DFT results

Compound  Space group  System  Method  Result  lab value
C$_4$Cl$_3$Hf$_6$Pt  C2/m, No. 12  -  r2SCAN  net magnetic moment 0.00 μB/atom  -
Mo$_3$Sb  Pm$\bar{3}$n, No. 223  compare: elements  PBEsol  band gap in PBEsol 0.00 eV  -
As$_3$Li$_7$Na$_2$  P$\bar{3}$m1, No. 164  -  HSE06  theoretical band gap 1.74 eV  -
B$_3$BaKO$_6$  P6$_3$22, No. 182  -  r2SCAN  density 3.39 g/cm³; cohesive energy 6.21 eV/atom  -
BaO  P63/mmc  -  r2SCAN  density 6.08 g/cm³; energy above competing phases 11 meV/atom; cohesive energy 5.19 eV/atom  BaO (Fm-3m): cohesive energy = 5.09 eV per atom; BaO (halite, Fm-3m): density = 6.09 g/cm³ (calculated from molar volume)
NiPd$_2$Te$_2$  P2$_1$/m, No. 11  -  r2SCAN  shear modulus 33 GPa; Young's modulus 88 GPa  -
NdO$_{12}$Sm$_2$Ta$_3$  P2$_1$/c, No. 14  -  r2SCAN  density 8.35 g/cm³; energy above competing phases 17 meV/atom  -
Br$_9$Nb$_3$Sr  P$\bar{1}$, No. 2  -  r2SCAN  volume 31.2 Å³/atom  -
Be$_3$GeN$_5$P  P$\bar{4}$, No. 81  -  r2SCAN  net magnetic moment 0.00 μB/atom  -
N$_3$ReSc (132)  Cmcm, No. 63  -  r2SCAN  surface energy 0.93 J/m2  -
LiCl·H$_2$O (210)  Pmma, No. 51  -  r²SCAN+rVV10  surface energy 0.35 J/m2  -
HfO$_4$Sr$_2$  Pbca, No. 61  -  HSE06  theoretical least direct gap 5.77 eV; theoretical band gap with spin-orbit coupling 5.67 eV; density 6.52 g/cm³; energy above competing phases 9 meV/atom  -